Simulation summary

* FeRhPt (I4mm, #107): DFT (PBEsol) (remark: not the ground state) density of states within about 0.2 eV of the Fermi level 1.325 states/eV per atom, mean Fermi velocity 3.395 10⁵ m/s, spin polarisation near the Fermi level 25.99 %, shear modulus (Hill average) 111.8 GPa, Young's modulus (Hill average) 289.9 GPa, elastic constant C11 433.2 GPa
* CoAu$_2$In$_2$ (P3m1, #156): hybrid DFT (HSE06) (remark: doubtful) elastic constant C11 104.9 GPa, elastic constant C12 105.1 GPa, elastic constant C13 54.43 GPa, elastic constant C33 157.2 GPa, elastic constant C44 38.23 GPa
* CoSi2 (P6/mmm): revTPSS density of states within about 0.2 eV of the Fermi level 0.929 states/eV per atom, mean Fermi velocity 3.796 10⁵ m/s
* C$_6$H$_6$In$_2$F$_2$O$_4$ (P$\bar{1}$, #2): r2SCAN+D3(BJ) longest distance from C to its first shell of neighbours 1.397 Å
* RbTlSc$_2$S$_4$ (P$\bar{6}$m2, #187): DFT (LDA) volume 22 Å³ per atom
* NiAg$_2$CuIn$_2$ (P3m1, #156), (0001) plane strained biaxially by -4.5%: DFT (r2SCAN) calculated band gap 0.0 eV
* rock-salt magnesia: DFT (LDA) calculated band gap 5.0 eV [experiment: band gap = 7.7 eV (approximate)]
* UNi$_2$Si$_2$ (P4/nmm, #129): DFT (PBEsol) density 9.584 g/cm³, mean distance to the nearest neighbour 2.416 Å, lattice constant a 3.938 Å, lattice constant c 9.195 Å, mean distance from the Ni site to its first shell of neighbours 2.287 Å
* RhCu$_7$ (Fm$\bar{3}$m, #225): hybrid DFT (HSE06) volume 12 Å³ per atom
* Ga3Al2N4P (R3m), +2.4% uniaxial strain along [0001], other dimensions held: PET-OMAD-S (machine-learned potential) energy relative to the unstrained cell 7.065 meV/atom, uniaxial stress, positive in tension 7.400 GPa
* A15 V$_3$Co, uniaxial [110] strain of +2%: hybrid DFT (HSE06) volume 12 Å³ per atom
* Li6AsP (P-6m2): PET-OMat-S+D3(BJ) (machine-learned potential) shear modulus (Hill average) 39.44 GPa, Young's modulus (Hill average) 90.24 GPa, elastic constant C11 112.6 GPa, elastic constant C12 20.79 GPa, elastic constant C13 -1.84 GPa, elastic constant C33 121.4 GPa
* Nb$_4$N$_5$ (I4/m, #87): PBEsol+DMFT calculated band gap 0.0 eV
* D019 Fe$_3$Ge: r2SCAN-L calculated band gap 0.0 eV
* stannite CCdTS (I$\bar{4}$2m, #121), uniaxial [110] strain of +1%: DFT (r2SCAN) energy relative to the unstrained cell 0.457 meV/atom, uniaxial stress, positive in tension 0.757 GPa
* Sc$_4$ZnCuGa$_2$ (P4/mmm, #123): SevenNet-0 (machine-learned potential) formation energy -0.5 eV per atom